Simulation summary

* bare TiN(100), reaction C2H6ClSi* → CH3* + CH3ClSi* at a full inhibitor layer of dichlorodimethylsilane (bound by SiMe2Cl2 → SiC2H6Cl* + Cl*; 1.7 per nm²), 1.78 nm² cell: transition-state theory on rev-vdW-DF2//r²SCAN+rVV10 (remark: r2SCAN+rVV10 missed its lab check on layers' densities and losses; the products may lie far above their lowest places; with estimated vibrations) common logarithm of the rate coefficient for the reverse process (per second) at 250 °C 9.4
* bare Ru(0001), reaction C3H8ClSi* → CH2* + C2H6ClSi* at a full inhibitor layer of chlorotrimethylsilane (bound by SiMe3Cl → SiC3H8Cl* + ½ H2; 2.5 per nm²), 1.57 nm² cell: transition-state theory on rev-vdW-DF2//r²SCAN+rVV10 (remark: r2SCAN+rVV10 missed its lab check on layers' densities and losses; some of the layer's molecules broke further as it was packed; the products may lie far above their lowest places; with estimated vibrations) common logarithm of the rate coefficient for the reverse process (per second) at 250 °C 10.1
* bare Cu(111) slab, reaction C5H9O2* → C5H9O* + O* at a full inhibitor layer of pivalic acid (bound by tBuCOOH → C5H9O2* + ½ H2; 3.4 per nm²), simulation cell cross-section 1.48 nm²: transition-state theory on rev-vdW-DF2//r²SCAN+rVV10 (remark: r2SCAN+rVV10 missed its lab check on layers' densities and losses; other bonds change too; the products may lie far above their lowest places; with estimated vibrations) common logarithm of the rate coefficient for the reverse process (per second) at 250 °C 11.2
* O-precovered W(110) (θ = 0.5 ML, threefold hollows, 2×1 structure), reaction MoOCl4 → MoOCl3* + Cl*, in-plane cell area 1.13 nm², pressure of the gas 10 Pa: transition-state theory on rev-vdW-DF2//r²SCAN+rVV10 (remark: this method missed its lab check on sticking probabilities; a structure isn't fully relaxed; with estimated vibrations) common logarithm of the rate coefficient for the reverse process (per second) at 250 °C 3.1, log10 of the reaction probability at 250 °C 0.0
* amorphous HfO2 surface with an OH density of 6.7 nm⁻², reaction [C2H5O]* + Hf(NEtMe)4 → NEtMe* + [C2H5O]Hf(NEtMe)3 (Hf(NEtMe)4 = tetrakis(ethylmethylamido)hafnium) at a full inhibitor layer of ethanol (bound by EtOH + OH* → C2H5O* + H2O; 5.9 per nm²), in-plane cell area 1.19 nm², pressure of the gas 10 Pa: transition-state theory on r²SCAN+rVV10 (remark: not checked against measurements; from a constrained structure, not a true saddle; one patch of a glass that a learned potential made; with estimated vibrations) common logarithm of the rate coefficient for the reverse process (per second) at 250 °C -7.9, log10 of the reaction probability at 250 °C -30.7
* bare Mo(110) slab, reaction Ru(acac)2(CO)2 → C12H13O6Ru* + H* (by C-H scission; Ru(acac)2(CO)2 = bis(acetylacetonato)dicarbonylruthenium), in-plane cell area 1.54 nm², pressure of the gas 10 Pa: transition-state theory on optB88-vdW//r²SCAN+rVV10 (remark: r2SCAN+rVV10 missed its lab check on sticking probabilities; a lower path may exist; with estimated vibrations) common logarithm of the rate coefficient for the reverse process (per second) at 250 °C -1.3, log10 of the reaction probability at 250 °C 0.0